intermetallic MgSc3Ru2 (P4/mmm) was studied in PBEsol, where its N(E) within ~0.2 eV of EF equals 0.599 states/eV per atom, its directionally averaged bare plasma frequency equals 4.644 eV, its intraband plasma energy for polarisation parallel to the basal plane equals 4.497 eV, its intraband plasma energy for polarisation parallel to the c axis equals 4.926 eV, its orientation-averaged ρλ product equals 12.20 10⁻¹⁶ Ω m² and its basal-plane resistivity scaling figure of merit (ρ0λ) equals 12.68 10⁻¹⁶ Ω m².
Within AM05, HfNiSi (hafnium nickel silicide) (P4/nmm) is found to have a N(E) within ~0.2 eV of EF of 0.503 states/eV per atom.
Within r2SCAN, Ag (uniaxially strained by +1% along [110]) is found to have a N(E) within ~0.2 eV of EF of 0.258 states/eV per atom, an average electron speed at the Fermi level of 14.72 10⁵ m/s, a directionally averaged bare plasma frequency of 9.334 eV, an orientation-averaged ρλ product of 8.516 10⁻¹⁶ Ω m², an E(ε) − E(0) of 0.399 meV per atom and a σ (uniaxial, tension positive) of 0.836 GPa. Measurements on unstrained Ag (Fm-3m) find a plasma energy of 9.1 eV (Drude model parameter).
TiGe2 (P6222) was studied in r2SCAN, where its N(E) within ~0.2 eV of EF equals 0.422 states/eV per atom.
Within HSE12s, Na4In2PSb (Amm2) is found to have a N(E) within ~0.2 eV of EF of 0.457 states/eV per atom.
Within r2SCAN, intermetallic V2In (I4/mmm) (uniaxially strained by +1.5% along [001]) is found to have a N(E) within ~0.2 eV of EF of 0.633 states/eV per atom, an average electron speed at the Fermi level of 3.842 10⁵ m/s, a directionally averaged bare plasma frequency of 4.187 eV, an intraband plasma energy for polarisation parallel to the basal plane of 4.922 eV, an orientation-averaged ρλ product of 12.30 10⁻¹⁶ Ω m² and a basal-plane resistivity scaling figure of merit (ρ0λ) of 8.892 10⁻¹⁶ Ω m².
Within MS2, Cu3GeN (Pm-3m) is found to have a N(E) within ~0.2 eV of EF of 0.432 states/eV per atom.
intermetallic Ti3MoIr2 (Cmmm) (under biaxial strain of -0.5% in the (001) plane) was studied in OFR2, where its N(E) within ~0.2 eV of EF equals 0.427 states/eV per atom, its E(ε) − E(0) equals 0.879 meV per atom and its average in-plane stress (σxx + σyy)/2 (tensile > 0) equals -1.605 GPa.